Calculated properties

intermetallic HfAu₈ (P-31m), (0001) slab | the study of adsorption in HSE06 (starting from r2SCAN's structures) | energy of adsorption of COOH from the Heyd–Scuseria–Ernzerhof (HSE06) functional: 0.10 eV | energy of adsorption of HCOO from the Heyd–Scuseria–Ernzerhof (HSE06) functional: -0.01 eV | HSE06 adsorption energy difference (COOH minus HCOO): 0.11 eV
ordered NiGa₀.₅Al₀.₅ (Fm-3m), (1 1 0) slab | the study of adsorption in HSE06 (starting from r2SCAN's structures) | energy of adsorption of COOH from the Heyd–Scuseria–Ernzerhof (HSE06) functional: -1.16 eV | energy of adsorption of HCOO from the Heyd–Scuseria–Ernzerhof (HSE06) functional: -1.54 eV | HSE06 adsorption energy difference (COOH minus HCOO): 0.38 eV
ReAu₅Bi₃Sb₉ (rhenium gold bismuth antimonide) (P-3), (10-11) slab | the study of adsorption in HSE06 (starting from r2SCAN's structures) | energy of adsorption of COOH from the Heyd–Scuseria–Ernzerhof (HSE06) functional: -0.77 eV | energy of adsorption of HCOO from the Heyd–Scuseria–Ernzerhof (HSE06) functional: -0.97 eV | HSE06 adsorption energy difference (COOH minus HCOO): 0.20 eV